DD-PBE0 on HSE06 geometries predicts that Au incorporated on the Ga sublattice in cubic GaAs (charge +1, spin 3/2, about C3v symmetry, nucleus: As with 3 Ga at 2.45 to 2.46 Å and 1 Au at 2.52 Å, 2.52 Å from the atom with the most spin, mean of 3 alike) (remark: the ground state is unsure; rough, as it's sensitive to the k-mesh) has a ⁷⁵As NQCC of 31.8 MHz.